Computed values

With vdW-DF2, we obtain for Si(nPr)(OMe)3 adsorbed on bare Mo(110) (associative (non-dissociative) adsorption at 0.65 nm⁻²) (remark: at best metastable, as a reacted form is lower in r2SCAN+rVV10) a closest bonding distance of adsorbate O to surface Mo of 2.49 Å.